Computed values

* amorphous GaZnO_x (Ga/Zn = 1/2), Ga atom (neighbours O at 1.82, 1.82 and 1.88 Å; H at 1.58 Å; nearest metal Zn at 3.07 Å; 1.58 Å from the defect) at an O vacancy holding one H (charge 0; as H on metal; the missing O was bonded to 2 Ga and 1 Zn; nearest metals Ga at 1.7 Å, Ga at 2.0 Å, Zn at 2.1 Å, Zn at 2.5 Å and Zn at 3.4 Å): HSE06 on r2SCAN geometries (remark: not checked against measurements; a learned potential made the glass; this method's Ga and In couplings were 30 to 70% too small in two measured radicals; the isotropic part lacks core polarization; this form is never the stable one in HSE06) ⁶⁹Ga Fermi-contact hyperfine constant 297 MHz, ⁶⁹Ga hyperfine tensor principal component with the smallest absolute value 281 MHz, principal ⁶⁹Ga hyperfine coupling constant of intermediate magnitude 282 MHz, ⁶⁹Ga hyperfine coupling A<sub>zz</sub> (largest-magnitude principal value) 327 MHz
* amorphous Ga2O3, Ga atom (neighbours O at 1.81, 1.87, 1.88 and 1.93 Å; nearest metal Ga at 2.99 Å; 4.33 Å from the defect) at an O vacancy holding one H (charge 0; as H on metal; the missing O was bonded to 3 Ga; nearest metals Ga at 1.5 Å, Ga at 1.7 Å, Ga at 2.7 Å, Ga at 2.8 Å and Ga at 3.4 Å): HSE06 on r2SCAN geometries (remark: not checked against measurements; a learned potential made the glass; this method's Ga and In couplings were 30 to 70% too small in two measured radicals; the isotropic part lacks core polarization; this form is never the stable one in HSE06) ⁶⁹Ga Fermi-contact hyperfine constant 80.0 MHz, ⁶⁹Ga hyperfine tensor principal component with the smallest absolute value 76.0 MHz, principal ⁶⁹Ga hyperfine coupling constant of intermediate magnitude 77.0 MHz, ⁶⁹Ga hyperfine coupling A<sub>zz</sub> (largest-magnitude principal value) 86.0 MHz
* amorphous InGaO_x (In/Ga = 1/5), Ga atom (neighbours O at 1.89, 1.92, 1.97, 1.99 and 2.25 Å; nearest metal Ga at 2.76 Å; 1.4 Å from the defect) at an O vacancy with one H 3.3 Å away (charge 0; as H on metal; the missing O was bonded to 3 Ga; the metals nearest to the vacant site are Ga at 1.4 Å, Ga at 1.8 Å, Ga at 2.2 Å, Ga at 3.2 Å and Ga at 3.6 Å): r2SCAN (remark: not checked against measurements; a learned potential made the glass; this method's Ga and In couplings were 30 to 70% too small in two measured radicals; the isotropic part lacks core polarization; this form is never the stable one in HSE06) ⁶⁹Ga Fermi-contact hyperfine constant 415 MHz, ⁶⁹Ga hyperfine tensor principal component with the smallest absolute value 383 MHz, principal ⁶⁹Ga hyperfine coupling constant of intermediate magnitude 387 MHz, ⁶⁹Ga hyperfine coupling A<sub>zz</sub> (largest-magnitude principal value) 475 MHz
* amorphous Ga-Zn oxide (Ga:Zn = 2:1), Ga atom (neighbours O at 1.83, 1.85, 1.88 and 1.93 Å; nearest metal Zn at 2.92 Å; 3.78 Å from the defect) at an O vacancy (charge +1; the missing O was bonded to 3 Ga; nearest metals Ga at 1.6 Å, Ga at 2.1 Å, Ga at 2.2 Å, Ga at 3.1 Å and Zn at 3.3 Å): HSE06 on r2SCAN geometries (remark: not checked against measurements; a learned potential made the glass; this method's Ga and In couplings were 30 to 70% too small in two measured radicals; the isotropic part lacks core polarization; this form is never the stable one in HSE06) ⁶⁹Ga Fermi-contact hyperfine constant 41.5 MHz, ⁶⁹Ga hyperfine tensor principal component with the smallest absolute value 38.5 MHz, principal ⁶⁹Ga hyperfine coupling constant of intermediate magnitude 38.7 MHz, ⁶⁹Ga hyperfine coupling A<sub>zz</sub> (largest-magnitude principal value) 47.3 MHz
* amorphous In-Ga-Zn oxide (In:Ga:Zn = 4:1:1), Ga atom (neighbours O at 1.89, 1.91, 1.93 and 2.05 Å; nearest metal Ga at 2.86 Å; 1.9 Å from the defect) with the most spin in its sphere at an O vacancy with one H 2.0 Å away (charge 0; as H on metal; the missing O was bonded to 3 In and 1 Zn; the metals nearest to the vacant site are In at 1.9 Å, Ga at 1.9 Å, In at 2.5 Å, In at 3.0 Å and Zn at 3.0 Å): HSE06 on r2SCAN geometries (remark: not checked against measurements; a learned potential made the glass; the structure isn't a minimum in HSE06; it may ionize in a larger cell; this method's Ga and In couplings were 30 to 70% too small in two measured radicals; the isotropic part lacks core polarization; this form is never the stable one in HSE06) ⁶⁹Ga Fermi-contact hyperfine constant 1123 MHz, ⁶⁹Ga hyperfine tensor principal component with the smallest absolute value 1070 MHz, principal ⁶⁹Ga hyperfine coupling constant of intermediate magnitude 1071 MHz, ⁶⁹Ga hyperfine coupling A<sub>zz</sub> (largest-magnitude principal value) 1228 MHz
* amorphous In-Ga-Zn oxide (In:Ga:Zn = 1:1:2), Ga atom (neighbours O at 1.85, 1.86, 1.87 and 1.92 Å; nearest metal Zn at 2.81 Å; 4.06 Å from the defect) at an O vacancy with one H 4.3 Å away (charge 0; as H on metal; the missing O was bonded to 2 In and 2 Zn; the metals nearest to the vacant site are Zn at 1.9 Å, In at 2.1 Å, Zn at 2.2 Å, Zn at 2.6 Å and Zn at 3.2 Å): LAK on r2SCAN geometries (remark: not checked against measurements; a learned potential made the glass; it may ionize in a larger cell; the isotropic part lacks core polarization; this form is never the stable one in HSE06) ⁶⁹Ga Fermi-contact hyperfine constant 117 MHz, ⁶⁹Ga hyperfine tensor principal component with the smallest absolute value 113 MHz, principal ⁶⁹Ga hyperfine coupling constant of intermediate magnitude 113 MHz, ⁶⁹Ga hyperfine coupling A<sub>zz</sub> (largest-magnitude principal value) 124 MHz
* amorphous InGaZnO4, metal with the most spin at an O vacancy holding one H (charge 0; with one electron trapped on metals): r2SCAN (remark: not checked against measurements; a learned potential made the glass; this method's Ga and In couplings were 30 to 70% too small in two measured radicals; the isotropic part lacks core polarization; such forms are almost never the stable ones; most sites may ionize in a larger cell; some sites aren't minima in HSE06; some sites have a separate and much higher structure than the next lower charge's) mean signed A<sub>iso</sub> of ⁶⁹Ga over 9 sites where that is Ga 2448 MHz, A<sub>iso</sub>(⁶⁹Ga), minimum over 9 sites where that is Ga 865 MHz, isotropic ⁶⁹Ga hyperfine coupling, highest of 9 sites where that is Ga 3436 MHz, spread (1σ) of the ⁶⁹Ga Fermi contact coupling constant over 9 sites where that is Ga 797 MHz
* amorphous GaZnO_x (Ga/Zn = 5/1), Ga atom (neighbours O at 1.83, 1.94, 1.94, 1.95 and 2.07 Å; nearest metal Ga at 3.16 Å; 5.96 Å from the defect) at an O vacancy holding one H (charge 0; as H on metal; the missing O was bonded to 3 Ga; nearest metals Ga at 1.5 Å, Ga at 2.9 Å, Ga at 3.1 Å, Ga at 3.2 Å and Ga at 3.3 Å): HSE06 on r2SCAN geometries (remark: not checked against measurements; a learned potential made the glass; this method's Ga and In couplings were 30 to 70% too small in two measured radicals; the isotropic part lacks core polarization; this form is never the stable one in HSE06) ⁶⁹Ga Fermi-contact hyperfine constant 63.7 MHz, ⁶⁹Ga hyperfine tensor principal component with the smallest absolute value 60.3 MHz, principal ⁶⁹Ga hyperfine coupling constant of intermediate magnitude 60.5 MHz, ⁶⁹Ga hyperfine coupling A<sub>zz</sub> (largest-magnitude principal value) 70.4 MHz
* non-crystalline In–Ga–Zn oxide with [In]:[Ga]:[Zn] = 5:1:6, Ga atom (neighbours O at 1.79, 1.84 and 1.89 Å; nearest metal Zn at 2.78 Å; 1.64 Å from the defect) with the most spin in its sphere at an O vacancy holding one H (charge 0; as H on metal; the missing O was bonded to 1 In, 1 Ga and 2 Zn; nearest metals Ga at 1.6 Å, In at 2.0 Å, Zn at 2.6 Å, Zn at 2.7 Å and Zn at 2.7 Å): LAK on r2SCAN geometries (remark: not checked against measurements; a learned potential made the glass; it may ionize in a larger cell; the isotropic part lacks core polarization; this form is never the stable one in HSE06) ⁶⁹Ga Fermi-contact hyperfine constant 1221 MHz, ⁶⁹Ga hyperfine tensor principal component with the smallest absolute value 1160 MHz, principal ⁶⁹Ga hyperfine coupling constant of intermediate magnitude 1162 MHz, ⁶⁹Ga hyperfine coupling A<sub>zz</sub> (largest-magnitude principal value) 1341 MHz